GeSiC2 in P-6m2 | r2SCAN+D3(BJ) | hole conductivity effective mass (directional harmonic mean): 0.542 m₀
cubic Li$_3$Sb, (001) plane strained biaxially by +1.6%, remaining dimensions unchanged | PBEsol | hole conductivity effective mass (directional harmonic mean): 0.281 m₀ | energy relative to the unstrained structure: 2.113 meV atom⁻¹ | average in-plane stress (tensile positive): 1.158 GPa
cubic BN, external pressure of 4 GPa | PBE+D3 | hole conductivity effective mass (directional harmonic mean): 0.522 m₀
NaCl-type SrTe, external pressure of 2 GPa | PBE | hole conductivity effective mass (directional harmonic mean): 0.345 m₀
cubic BAs in F-43m, +3% biaxial strain in the (001) plane, other dimensions held | GLLB-SC | hole conductivity effective mass (directional harmonic mean): 0.215 m₀
TiSiC2 in R3m | PW91 | hole conductivity effective mass (directional harmonic mean): 1.405 m₀
rock salt BaS in Fm$\bar{3}$m, under biaxial strain of +1% in the (001) plane | PBE+D3(BJ) | hole conductivity effective mass (directional harmonic mean): 0.561 m₀ | energy relative to the unstrained structure: 1.955 meV atom⁻¹ | average in-plane stress (tensile positive): 1.067 GPa
ordered Ga$_{0.5}$Al$_{0.5}$N in R$\bar{3}$m, lattice parameters set to InAlN$_2$ values | r2SCAN | hole conductivity effective mass (directional harmonic mean): 0.861 m₀